According to DFT-PBEsol, a neutral S vacancy (site 6 of 6) in a sheet of TaSn3S6Se2 (36-atom cell, from the pure elements) has a formation enthalpy of 1.90 eV.

According to PET-MAD-S 1.6 (machine-learned potential), a substitutional cadmium impurity at the indium site (CdIn) (next to 2 Ga and 10 In) in Ga1 In6 (space group C2/m) (1 out of 24) (remark: doubtful: it relaxed to a cell whose proportions differ from the given one's by over 8%) has an energy of substitution of 0.06 eV.

At the r2SCAN+SOC level, Bi1 Sc5 (100) (space group Cmmm) (8.9 Å thick film) shows a D(E) averaged from about 0.2 eV below to about 0.2 eV above EF of 1.627 states/eV per atom.

At the rev-vdW-DF2 level, Ag2 Cu1 Mg1 (space group Fm-3m) (remark: doubtful: it includes the strain energy of another functional's geometry) shows a formation energy of -0.04 eV atom⁻¹.

At the DFT (r2SCAN) level, In2 N4 S1 Se1 Ti8 (space group Imm2) shows a density ρ of 5.977 g cm⁻³, an average nearest-neighbour interatomic distance of 2.265 Å, a lattice constant a of 3.159 Å, a b of 25.05 Å, a c-axis lattice parameter of 5.475 Å and an avg. distance from S to its 6 NNs of 2.521 Å.

At the r2SCAN+SOC level, Pt3 Rh2 (110) (space group I4/mmm) (3.9 Å thick film) shows a vacuum work function of 5.62 eV.

At the vdW-DF2 level, Ag1 Ba1 Bi1 (11-20) (space group P-6m2) (4.9 Å thick film) (remark: doubtful: it includes the strain energy of another functional's geometry) shows a γ_surf of 0.52 J m⁻².

At the DFT (LDA) level, Sc2TiO5 (space group Cmcm) shows a calculated minimum direct band gap of 3.293 eV.

At the DFT (LDA) level, Hf2 O6 Pb1 Sr1 (space group Cm) shows an average volume per atom of 14.6 Å³/atom.

According to r2SCAN+SOC, a neutral missing magnesium atom (VMg) (10-fold site) in La1 Mg10 Pd2 (space group P-1) (26-site supercell, all Δμ = 0 relative to the elemental phases) (remark: doubtful: it includes the strain energy of another functional's geometry) has a formation enthalpy of 0.98 eV.

At the r2SCAN+D3(BJ) level, an atomically thin sheet of Se6 V1 Zr2 (space group R-3) (number of layers: 1) shows a magnetization M of 0.12 μB/atom.

According to hybrid DFT (HSE06), Sb2 Sc1 Y1 (space group Pmmn) has a calculated VBM–CBM gap of 0.00 eV.

At the DFT (r2SCAN) level, Ta11MoIr12 (space group Cm) shows a D(E) averaged from about 0.4 eV below to about 0.4 eV above EF of 0.696 states/eV per atom.

At the HISS level, the (0001) surface of ScTi3In3 (space group P63/m) (9.4 Å film) (remark: doubtful: it includes the strain energy of another functional's geometry) shows a γ_surf of 1.25 J m⁻².

According to hybrid DFT (HSE06), Cu1 Ga1 Pt2 (100) (space group I4/mmm) (9.9 Å thick film) has a vacuum work function of 4.86 eV.

At the mTASK level, the (110) surface of BaPdS2 (space group Cmcm) (17.0 Å film) shows an EA of 2.19 eV.